Relaxed structures from a DFT study of a recoiling Al atom in AlF3; α-AlF3 structure, bonded to 6 F, 176-atom cell at 0 K, 38° from pointing at a bonded neighbour, on a line that passes 0.2 Å from the Al atom 4.8 Å ahead

They can include metastable forms, forms that only their symmetry keeps from distorting, and reference structures, such as a clean host or a free molecule. Many lattices were held, and may come from another functional. Learned potentials proposed many of the starting structures, and made any amorphous part.

A supercell after a recoil (44 Al and 132 F atoms), relaxed in r2SCAN:
176
Lattice="-7.2661 9.7886 4.1584 -4.8441 -11.1869 4.1584 2.422 4.1951 12.4751" pbc="T T T"
F -0.915 -0.937 1.031
Al -2.35 -1.272 2.039
F -3.728 -6.595 3.142
F -1.337 -2.347 3.081
F -3.773 -1.616 3.072
F -1.939 0.146 3.075
F -3.802 1.886 3.131
F -1.347 2.641 3.066
F -4.287 4.368 3.145
Al -4.752 -2.668 4.144
Al -2.324 1.573 4.111
Al -4.716 5.776 4.171
F -2.758 -5.49 5.14
F -5.154 -1.23 5.134
F -0.818 1.241 5.07
F -5.72 1.28 5.136
F -5.146 -9.634 5.222
F -5.713 -7.156 5.17
F -5.718 -3.736 5.184
F -3.284 -2.977 5.153
F -0.372 -1.261 5.161
F -3.294 0.501 5.18
F -7.616 2.947 5.221
F -2.747 2.955 5.17
F -5.701 4.65 5.206
F -3.284 5.459 5.186
F -5.198 7.15 5.189
F -8.117 5.395 5.258
Al 0.196 0.162 6.072
Al -4.715 -8.208 6.246
Al -2.329 -4.124 6.162
Al -4.76 0.172 6.188
Al -2.273 4.381 6.186
Al -7.142 -4.03 6.262
Al -7.106 4.315 6.269
F -3.66 -0.959 7.142
F -6.205 -0.117 7.143
F -1.292 0 7.129
F 0.731 1.557 7.07
F -6.185 -5.2 7.192
F -3.726 -4.379 7.196
F -1.844 -2.73 7.241
F -6.681 -2.634 7.244
F -1.251 3.206 7.155
F -3.719 4.002 7.225
F -6.188 8.249 7.241
F -4.282 -6.822 7.265
F -8.594 -4.332 7.276
F -8.558 -0.949 7.296
F -9.12 1.525 7.257
F -4.246 1.509 7.307
F -6.128 3.23 7.304
F -8.56 4 7.282
F -6.674 5.725 7.282
F -1.875 5.709 7.293
F -3.84 7.404 7.308
Al -2.143 -1.22 7.97
Al 0.223 2.873 8.098
Al -4.754 -5.373 8.336
Al -12.006 -1.247 8.339
Al -9.53 2.89 8.317
Al -4.665 2.946 8.314
Al -7.158 7.141 8.259
Al -7.02 -1.258 8.373
F -0.718 -1.509 9.066
F -0.819 1.684 9.053
F -5.22 -4.062 9.239
F -5.588 -1.293 9.243
F -3.076 2.723 9.247
F -5.649 10.17 9.231
F -5.697 -6.586 9.311
F -3.239 -5.776 9.31
F -10.565 -1.586 9.332
F -7.607 0.21 9.32
F 1.514 2.605 9.301
F -8.075 2.653 9.338
F -0.62 4.119 9.338
F -8.151 6.042 9.312
F -5.746 6.85 9.327
F -8.108 -2.338 9.352
F -2.924 -0.711 9.433
F -10.522 1.837 9.369
F -5.594 1.878 9.419
F -5.104 4.332 9.385
F -3.302 6.037 9.369
Al -1.591 2.743 10.209
Al -9.526 -2.646 10.38
Al -7.1 1.535 10.373
Al -4.758 5.806 10.378
Al -2.704 -0.837 11.143
F -1.607 -2.306 11.159
F -3.665 0.711 11.342
F -0.324 2.739 11.283
F -3.719 -7.074 11.43
F -9.097 -1.217 11.372
F -1.309 0.211 11.417
F -10.993 0.49 11.441
F -8.553 1.28 11.421
F -6.663 2.955 11.418
F -8.591 4.621 11.396
F -1.434 5.264 11.405
F -6.241 5.494 11.401
F -4.313 7.236 11.38
F -6.195 8.879 11.384
F -3.588 -3.905 11.452
F -6.189 0.424 11.468
F 1.061 4.736 11.521
F -3.812 9.726 11.47
F -6.332 -2.825 11.6
F -2.606 2.944 11.578
F -3.896 4.847 11.601
F -4.179 -1.482 11.715
Al -7.154 -3.997 12.436
Al -9.522 0.166 12.42
Al -7.162 4.351 12.44
Al -4.848 0.033 12.533
Al 0.183 0.083 12.528
Al -4.747 8.578 12.453
Al -2.457 -4.281 12.59
Al -2.476 4.397 12.615
F -0.851 -1.026 13.525
F -8.115 -0.177 13.488
F -3.237 -0.246 13.514
F -9.987 1.523 13.521
F -5.103 1.539 13.47
F -0.353 1.464 13.515
F -8.101 3.245 13.49
F -5.752 4.047 13.511
F -0.974 3.993 13.504
F -7.674 5.774 13.53
F -5.682 7.415 13.474
F -3.314 8.286 13.514
F -5.244 9.93 13.511
F -3.386 -5.383 13.588
F -5.753 -4.469 13.559
F -2.714 -2.755 13.563
F -5.732 -0.978 13.632
F -2.787 5.834 13.559
F -0.89 7.476 13.569
F -7.707 -2.71 13.661
F -3.351 3.358 13.725
Al -9.537 2.972 14.512
Al -7.143 7.204 14.456
Al -7.213 -1.287 14.584
Al -2.293 -1.333 14.615
Al -4.811 2.936 14.6
Al -2.347 7.211 14.596
Al -4.739 11.316 14.559
Al -4.814 -5.45 14.653
F -4.378 -4.046 15.628
F -3.76 -1.595 15.597
F -6.736 0.137 15.598
F -1.872 0.106 15.592
F -8.622 1.834 15.596
F -3.805 1.839 15.619
F -6.247 2.607 15.561
F -8.986 4.301 15.618
F -4.422 4.368 15.621
F -6.327 6.103 15.622
F -3.836 6.87 15.572
F -6.643 8.505 15.57
F -3.709 10.244 15.573
F -6.055 10.846 15.645
F -4.368 12.743 15.568
F -6.229 -2.346 15.665
Al -7.182 1.516 16.645
Al -4.799 5.772 16.634
Al -4.768 -2.625 16.678
F -5.208 -1.216 17.662
F -8.17 0.437 17.676
F -5.731 1.234 17.658
F -7.617 2.911 17.691
F -5.764 4.672 17.662
F -8.193 5.38 17.662
Al -7.136 4.287 18.744
F -8.601 4.017 19.747
